Computed values

Crystal, Case, Functional, Remark, Result, measured
GaAs(110) with a ZnSe(110) overlayer, -, r2SCAN+rVV10 with dielectric-dependent hybrid r2SCAN band edges, -, valence offset (film less substrate) -1.16 eV, "the interface of GaAs with ZnSe: valence band offset = 1 eV (GaAs's edge is the higher, approximate value)"
ML HfS2 supported on In(101), -, r2SCAN+rVV10 with HSE06 band edges, "this method failed a lab check: a barrier's change between two contacts, against spectra", electron barrier 0.246 eV; hole barrier 1.807 eV, -
substitutional Be on Ge or Si sites at the Ge/Si(001) interface, incorporated dose: 1.69x10^14 at/cm2, HSE06, -, segregation energy (from the interior of Si) -1.13 eV; segregation energy (from the interior of Ge) 0.25 eV; partition energy (inside Ge less inside Si) -1.38 eV, -
Ta4AlC3(0001)/SrTiO3(100) stack, -, r2SCAN+rVV10, this method failed a lab check: work of separation, work of separation 2.85 J/m², -
GaN channel with a La0.7Sr0.3O1.35 dielectric, -, dielectric-dependent PBE0, a learned potential made the glass, calculated insulator gap 4.760 eV, -
AlInP2(100) [zincblende (110)]/Au2O3(110) stack, -, r2SCAN+rVV10, -, shortest distance across 1.60 Å, -
crystalline Nb3MoC4 on amorphous HfSiO4 with 7 O/nm² between them, -, r2SCAN, a learned potential made the glass, work function of the parted electrode 5.208 eV, -
Ir(100)/Pb2ZrTiO6(110) [perovskite (100)] stack, -, r2SCAN+rVV10, -, shortest distance across 2.07 Å; interface dipole 1.31 eV, -